Task: estimate the r2SCAN+U result for Cs2TlNpCl6 (Pmmn).
Answer: average Bader volume of Cs 41.0 Å^3, average Bader volume of Tl 32.3 Å^3, average Bader volume of Np 20.8 Å^3 and average Bader volume of Cl 36.1 Å^3

Task: estimate the r²SCAN result for YCoZn (Amm2).
Answer: average Bader volume of Y 15.7 Å^3, average Bader volume of Co 20.0 Å^3 and average Bader volume of Zn 18.6 Å^3

Task: estimate the r2SCAN+rVV10 result for Ba2WS5 (I4mm).
Answer: average Bader volume of Ba 26.7 Å^3, average Bader volume of W 14.0 Å^3 and average Bader volume of S 29.1 Å^3

Q: What does r2SCAN+rVV10 give for Ra3Mg2Sb4 (C2/m)?
A: The average Bader volume of Ra is 34.3 Å^3, the average Bader volume of Mg is 8.4 Å^3 and the average Bader volume of Sb is 53.9 Å^3.

Task: estimate the r²SCAN result for Y6As3TeS2 (C2/m).
Answer: average Bader volume of Y 15.9 Å^3, average Bader volume of As 33.1 Å^3, average Bader volume of Te 37.6 Å^3 and average Bader volume of S 29.9 Å^3

Task: estimate the r2SCAN+rVV10 result for SnN2Te2 (C2/m).
Answer: average Bader volume of Sn 20.2 Å^3, average Bader volume of N 19.9 Å^3 and average Bader volume of Te 42.9 Å^3

Q: What does r²SCAN give for Hf2WFe5B2 (P4/mbm)?
A: The average Bader volume of Hf is 11.9 Å^3, the average Bader volume of W is 15.4 Å^3, the average Bader volume of Fe is 11.7 Å^3 and the average Bader volume of B is 8.6 Å^3.

Q: What does r²SCAN give for Hf2NiPdSn2 (Pm)?
A: The average Bader volume of Hf is 15.3 Å^3, the average Bader volume of Ni is 17.6 Å^3, the average Bader volume of Pd is 22.6 Å^3 and the average Bader volume of Sn is 24.3 Å^3.

Task: estimate the r²SCAN result for RbPbGaF6 (P312).
Answer: average Bader volume of Rb 28.1 Å^3, average Bader volume of Pb 23.6 Å^3, average Bader volume of Ga 6.5 Å^3 and average Bader volume of F 17.1 Å^3

Task: estimate the r2SCAN+U+rVV10 result for CsZnTiCl6 (C2).
Answer: average Bader volume of Cs 38.6 Å^3, average Bader volume of Zn 10.2 Å^3, average Bader volume of Ti 9.5 Å^3 and average Bader volume of Cl 30.7 Å^3

Q: What does r²SCAN give for Fe4Ir (I4/m)?
A: The average Bader volume of Fe is 11.1 Å^3 and the average Bader volume of Ir is 18.1 Å^3.

Q: What does r2SCAN+U give for YTiSi2O7 (C2)?
A: The average Bader volume of Y is 12.7 Å^3, the average Bader volume of Ti is 8.7 Å^3, the average Bader volume of Si is 2.8 Å^3 and the average Bader volume of O is 14.8 Å^3.

Task: estimate the r²SCAN result for CsIrTeO6 (Imma).
Answer: average Bader volume of Cs 33.0 Å^3, average Bader volume of Ir 11.2 Å^3, average Bader volume of Te 8.7 Å^3 and average Bader volume of O 13.1 Å^3

Q: What does r²SCAN give for YPd2Zn2 (P21/m)?
A: The average Bader volume of Y is 15.2 Å^3, the average Bader volume of Pd is 21.3 Å^3 and the average Bader volume of Zn is 15.4 Å^3.

Task: estimate the r²SCAN result for ScFe2Al4 (I4/mmm).
Answer: average Bader volume of Sc 11.7 Å^3, average Bader volume of Fe 16.7 Å^3 and average Bader volume of Al 14.7 Å^3

Q: What does r²SCAN give for Ca2LaSnO (P4/mmm)?
A: The average Bader volume of Ca is 14.8 Å^3, the average Bader volume of La is 24.8 Å^3, the average Bader volume of Sn is 49.5 Å^3 and the average Bader volume of O is 15.0 Å^3.

Task: estimate the r2SCAN+rVV10 result for C20H32O6 (C2).
Answer: average Bader volume of C 8.3 Å^3, average Bader volume of H 6.6 Å^3 and average Bader volume of O 16.0 Å^3

Q: What does r²SCAN give for LaRh3Sn2 (P6mm)?
A: The average Bader volume of La is 22.8 Å^3, the average Bader volume of Rh is 19.9 Å^3 and the average Bader volume of Sn is 19.6 Å^3.

Task: estimate the r²SCAN result for PtRhO2 (R-3m).
Answer: average Bader volume of Pt 18.4 Å^3, average Bader volume of Rh 11.2 Å^3 and average Bader volume of O 8.9 Å^3

Q: What does r2SCAN+rVV10 give for C13H9BCl3N (P-1)?
A: The average Bader volume of C is 10.5 Å^3, the average Bader volume of H is 6.4 Å^3, the average Bader volume of B is 2.2 Å^3, the average Bader volume of N is 11.9 Å^3 and the average Bader volume of Cl is 30.5 Å^3.

Q: What does r²SCAN give for LaAu3Sc4O12 (Im-3)?
A: The average Bader volume of La is 17.0 Å^3, the average Bader volume of Au is 16.4 Å^3, the average Bader volume of Sc is 8.2 Å^3 and the average Bader volume of O is 11.9 Å^3.

Q: What does r²SCAN give for BaIn2O4 (Fd-3m)?
A: The average Bader volume of Ba is 26.5 Å^3, the average Bader volume of In is 12.8 Å^3 and the average Bader volume of O is 15.1 Å^3.

Q: What does r²SCAN give for Sc5Se6 (C2/m)?
A: The average Bader volume of Sc is 11.2 Å^3 and the average Bader volume of Se is 30.7 Å^3.

Task: estimate the r2SCAN+rVV10 result for Sr2BiInS5 (Cmc2_1).
Answer: average Bader volume of Sr 18.9 Å^3, average Bader volume of Bi 21.6 Å^3, average Bader volume of In 17.6 Å^3 and average Bader volume of S 29.5 Å^3